| crystal | case | theory | remark | E<sub>t</sub> − E<sub>v</sub> (+5/0), a-InGaZnO<sub>4</sub> [eV] |
|---|---|---|---|---|
| N_O near the a-SiO<sub>2</sub>/a-InGaZnO<sub>4</sub> interface | d = 0.8 Å from interface 1 into a-InGaZnO<sub>4</sub>, first shell 1 Ga / 1 In / 1 Si | TASK | one site in one model; a metastable level in HSE06; includes a wider rearrangement of the stack; not converged with the cell's size; an unsure charge correction; the same calculation in HSE06 missed its lab check | 1.26 |